{"compound": "methylated amorphous SiO2 (a model of SiOCH), with 2.8 Si-CH3 and 1.4 OH per nm²", "system": "pentanenitrile adsorbed, 1.45 nm² cell", "method": "r2SCAN+rVV10", "remark": "one patch of a glass that a learned potential made; the slab may have a lower form", "minimum N(molecule)–H(surface) distance [Å]": 1.79, "q_Bader of the adsorbed molecule [e]": 0.03}